We ran WC on MgCa<sub>2</sub>PAs (Cmc2<sub>1</sub>, no. 36) and found that its average electron effective mass is 0.33 m_e.
When MgCN<sub>2</sub> (R-3m, no. 166) (P = 4 GPa) is calculated with GLLB-SC (remark: doubtful: the differences between the cells may be largely numerical noise or rounding), the average electron effective mass is 1.12 m_e.
We ran GGA-PBEsol on Au<sub>3</sub>Rb<sub>2</sub>KCs<sub>3</sub>F<sub>3</sub> (Cm, no. 8) and found that its average electron effective mass is 0.47 m_e.
We ran DFT-LDA on InNaCs<sub>2</sub>I<sub>4</sub> (P2/m, no. 10) and found that its average electron effective mass is 0.53 m_e.
When Tl<sub>2</sub>MgSiS<sub>4</sub> (I-42m, no. 121) is calculated with SCAN+rVV10, the average electron effective mass is 0.29 m_e.
We ran GGA-PBEsol on ZrGaInZnN<sub>4</sub> (Pm, no. 6) and found that its average electron effective mass is 0.18 m_e.
We ran DFT-LDA on ZnNa<sub>2</sub>GeSeS<sub>3</sub> (Cm, no. 8) and found that its average electron effective mass is 0.22 m_e.
When Au<sub>3</sub>CsTe<sub>2</sub> (P-3m1, no. 164) is calculated with r²SCAN (remark: doubtful: it relaxed to a cell whose proportions differ from the given one's by over 8%), the average electron effective mass is 0.31 m_e.
We ran GGA-PBEsol on Mg5ZnS2Te4 (Cm) and found that its average electron effective mass is 0.19 m_e.
When BiYK<sub>2</sub>Se<sub>3</sub>S (Pm, no. 6) is calculated with r²SCAN, the average electron effective mass is 0.36 m_e.
When Mg3BN3 (P4/mmm) is calculated with DFT-LDA (remark: doubtful: the gap is so narrow that the bands may be inverted), the average electron effective mass is 0.27 m_e.
We ran r²SCAN on Rb<sub>2</sub>SeCl<sub>4</sub>I<sub>2</sub> (I4/mmm, no. 139) and found that its average electron effective mass is 0.37 m_e.
When Zn<sub>2</sub>HgCdTe<sub>4</sub> (P-42m, no. 111) is calculated with vdW-DF-cx, the average electron effective mass is 0.04 m_e.
When Cs<sub>3</sub>F<sub>2</sub>Cl (P-3m1, no. 164) is calculated with r²SCAN, the average electron effective mass is 0.43 m_e.
We ran MGGAC on CdZn3S2Se2 (Amm2) and found that its average electron effective mass is 0.19 m_e.
We ran GGA-PBEsol on GaB3N4 (P-43m) and found that its average electron effective mass is 0.50 m_e.